[PET-OMAD-S (machine-learned potential)] MgZnGa [F-43m, #216]: longitudinal sound speed in the polycrystalline material = 4.391 km s⁻¹, transverse elastic wave velocity in the polycrystal = 2.324 km s⁻¹, Debye temperature derived from elastic moduli = 291.3 K